{"compound": "ScTi3V4W4B8C4", "space_group": "Pmm2", "method": "r2SCAN", "work of adhesion to MgO(001) by r2SCAN [J/m²]": 2.05, "wetting ratio with MgO(001) by r2SCAN": 0.60}
{"compound": "Hf9HgSn2", "space_group": "P42/mmc", "method": "r2SCAN", "work of adhesion to MgO(001) by r2SCAN [J/m²]": 0.72}
{"compound": "B6Mo5", "space_group": "Cmmm", "system": "partner: MgO(001)", "method": "r2SCAN", "work of adhesion to MgO(001) by r2SCAN [J/m²]": 2.12}
{"compound": "Ta3Ti", "space_group": "Immm", "system": "partner: MgO(001)", "method": "r2SCAN", "work of adhesion to MgO(001) by r2SCAN [J/m²]": 0.81, "wetting ratio with MgO(001) by r2SCAN": 0.17}
{"compound": "BeW2", "space_group": "I4/mcm", "system": "partner: MgO(001)", "method": "r2SCAN", "work of adhesion to MgO(001) by r2SCAN [J/m²]": 1.41}
{"compound": "W2B", "space_group": "I4/mcm", "system": "partner: MgO(001)", "method": "r2SCAN", "work of adhesion to MgO(001) by r2SCAN [J/m²]": 0.56}
{"compound": "Ti3VC4", "space_group": "R-3m", "system": "partner: MgO(001)", "method": "r2SCAN", "work of adhesion to MgO(001) by r2SCAN [J/m²]": 1.77, "wetting ratio with MgO(001) by r2SCAN": 0.56, "energy of the interface with MgO(001) by r2SCAN [J/m²]": 0.91}